Simulation summary

EAM (force field) run on MoTa3 (space group No. 71) finished: volume per atom = 17.4 Å^3/atom
PET-MAD-S 1.6 (machine-learned potential) run on ZrPdCuIn (space group F-43m) finished: volume per atom = 17.1 Å^3/atom
SevenNet-0 (machine-learned potential) run on MnTlSbI6 (space group No. 149) finished: volume per atom = 44.1 Å^3/atom
PET-OMat-S (machine-learned potential) run on Co5Mo3 (space group No. 65) finished: volume per atom = 12.3 Å^3/atom
r2SCAN run on BaCuSn (space group C2/m) finished: volume per atom = 29.9 Å^3/atom
HISS run on Ru2Te3 (space group No. 148) finished: volume per atom = 22.5 Å^3/atom
MACE-MPA-0 (machine-learned potential) run on Zn3Ni4Mn2 (space group No. 12) finished: volume per atom = 12.3 Å^3/atom
rev-vdW-DF2 run on GaAuS2 (space group No. 72) finished: volume per atom = 21.7 Å^3/atom